compound, symmetry, case, functional, remark, result
amorphous InGaZnO4 quenched at 270 K/ps, -, "O atom (of a hydroxyl; neighbours Zn at 2.07 Å (which has 4 O), In at 2.17 Å (6 O), In at 2.29 Å (6 O); H at 0.991 Å; 0.99 Å from the defect) at interstitial H (charge -1; as a hydroxyl; nearest metals In at 2.5 Å, In at 2.5 Å, In at 2.8 Å, Zn at 2.8 Å and In at 3.0 Å)", LAK ΔSCF on r2SCAN geometries, "a learned potential made the glass; metals trap two of the electrons, and in HSE06 such forms are almost never as stable as charge +1; without the cell's charged background, about 0.2 eV higher per unit of positive charge", XPS chemical shift ΔE_b of the O 1s level relative to its mean in the defect-free film 1.35 eV
"HfO2(-111) (monoclinic, fluorinated, F coverage 18.3 nm⁻²)", -, "Si atom (bonded to 2 N and 2 C) of intact adsorbed SiMe2(NMe2)2, coverage 0.76 × 10¹⁴ cm⁻²", r2SCAN ΔSCF on r2SCAN+rVV10 geometries, "its lab check passed, but had no case like this; the surface is metastable, as it has a lower form; a bond of the surface opens", "Si 2p3/2 core-level binding energy (CLBE, from the surface's pre-adsorption vacuum level, aligned to one measured peak) 108.93 eV"
hydroxylated MgO(111) surface with 13.1 bridging OH groups per nm², -, "surface O atom (bonded to H, and to O of the adsorbate; donating an H bond to O; 1.4 Å above the adsorbate-free surface's top heavy atom) beside reacted atomic O (turned into HO2 (with OH from the slab, on Mg)), coverage 1.09 × 10¹⁴ cm⁻²", r2SCAN on r2SCAN+rVV10 geometries, "other products may be lower; less sure, as electrons probably drifted into a level that the hole pulls down", "Bader charge on core-ionised O, counting the hole's positive charge -0.50 e"
initially clean (10-10) surface of GaN after 3.0 N per nm² have each been replaced by 3 Cl, -, "removal of one surface atom as GaCl3(g), 0.99 nm² slab cell", rev-vdW-DF2//r2SCAN+rVV10, "not checked against measurements; a rebuilt layer, which a real surface needn't reach; an upper bound", "energy cost of removal at the easiest site found, with any ligands abstracted from the surface 2.75 eV"
reaction TiBr4* + Si* → TiBr3* + SiBr* on Si-terminated C49-TiSi2(021) (axes a < c < b), -, -, optB88-vdW//rev-vdW-DF2, "the same calculation in rev-vdW-DF2 missed its lab check; the path may rise further; only an estimate, as no saddle converged", reaction barrier referenced to the separately adsorbed reactants 0.27 eV
"Cl-adsorbed Ru(0001) (θ = 5.3 Cl/nm², initially adsorbate-free surface)", -, "reaction Cl(g) → Cl(surface), 0.76 nm² slab cell", rev-vdW-DF2//r2SCAN+rVV10, r2SCAN+rVV10 missed its lab check, ΔE_r averaged over coverage from 0 to this value -3.99 eV
Al(CF3)Cl + Cl⁻ channel of DEA to gaseous Al(CF3)Cl2, -, -, PBE0-D3(BJ)//ωB97X-D3(BJ), not checked against measurements, thermochemical onset at 0 K 1.33 eV
adsorbed SiF3I on Si-terminated TaSi2(10-12), -, -, rev-vdW-DF2, this method missed its lab check on binding energies, harmonic free energy of adsorption at 10 Pa and 200 °C 0.88 eV; harmonic free energy of adsorption at 10 Pa and 300 °C 1.12 eV; harmonic free energy of adsorption at 10 Pa and 400 °C 1.36 eV
ion-pair production in the gas phase (e + Te(CF3)Cl → CF3⁺ + TeCl⁻ + e), -, -, CCSD(T)//ωB97X-D3(BJ), not checked against measurements, thermochemical onset at 0 K 8.78 eV
H-terminated Si0.5Ge0.5(100)-(2×1) (one H per dimer atom), -, "band of the Mo-Si stretch of Si bonded to two Ge, Mo and Si (mixed with the motion of the slab's own bonds; one mode per cell) at the reacting site after the step Si-H* + MoO2Cl2 → Si-MoO2Cl* + HCl, 1.2 nm² per periodic cell", PBEsol, one random arrangement of the alloy; the product may have lower forms, average bond length for the stretching mode 2.537 Å
rhodium, No. 225, "interstitial Br atom, lowest-energy site, Br coordinated by 6 Rh, Br from HBr with H2 released", r2SCAN, "not checked against measurements; the small cell strains the interstitial, raising its energy", heat of solution without zero-point correction 7.58 eV; heat of solution with zero-point correction 7.60 eV
amorphous Al2O3 with 7.2 OH per nm², -, "B2H6 adsorbed, 1.11 nm² cell, gas at 10 Pa", transition-state theory on ωB97M-V//r2SCAN+rVV10, not checked against measurements; includes a surface proton's move; one patch of a glass that a learned potential made; the slab has a lower form, "log10 of the equilibrium site occupancy (fraction of sites) by the intact molecule at 250 °C, neglecting reactions -6.2"